crystal & symmetry & system & functional & ⟨σ$_∥$⟩ (tension positive) [GPa] \\
\hline
Li$_2$MgSiS$_4$ & I$\bar{4}$ & +2% biaxial strain in the (001) plane, other dimensions held & r2SCAN meta-GGA & 1.737 \\
Fe5RhPt2 & I4/mmm & -1% biaxial strain in the (001) plane & DFT (PBEsol) & -2.811 \\